rhombohedral VPO3 [R3m, rhombohedral] by DFT-PBEsol (remark: not the ground state) → volume 12.4 Å³ per atom
ferroelectric lithium metaniobate [R3c, rhombohedral] by DFT-PBEsol → hole mass (harmonic mean over directions) 1.849 m_e
In2Al2BN5 [R3m], at 3 GPa by PET-OMat-S (machine-learned potential) → volume 11.6 Å³ per atom
monoclinic IrNiGeSi [Pm, monoclinic] by PET-OMat-S (machine-learned potential) → volume 14.3 Å³ per atom
rhombohedral GeSiC2 [R3m, rhombohedral], at the lattice parameters of SnSiC2 by DFT-PBEsol → mean distance to the nearest neighbour 2.005 Å, mean distance from the Ge site to its 4 nearest neighbours 2.069 Å
MnCoSb6 [C2/m] by PET-OMat-S (machine-learned potential) → volume 24.7 Å³ per atom
Pb2WTeO8 [I-4] by DFT-r2SCAN → hole mass (harmonic mean over directions) 1.539 m_e
Sm2VFeO6 [P21/c] by PBE+U → formation energy -3.05 eV per atom